First-principles data

## Ca3Lu4O9 (R3), electrons
r2SCAN+SOC results
highest power factor over relaxation time (300 K): 2.7 ×10¹⁰ W/(m K² s)
highest power factor over relaxation time (600 K): 7.3 ×10¹⁰ W/(m K² s)
highest power factor over relaxation time (900 K): 13 ×10¹⁰ W/(m K² s)

## monoclinic Sr$_{2}$SiSe$_{2}$S$_{2}$ (P2$_{1}$/m), n-type conduction
HSE06+SOC results
highest power factor over relaxation time (with a coefficient of at least 100 microvolt per K, 300 K): 5.2 ×10¹⁰ W/(m K² s)
highest power factor over relaxation time (with a coefficient of at least 100 microvolt per K, 600 K): 18 ×10¹⁰ W/(m K² s)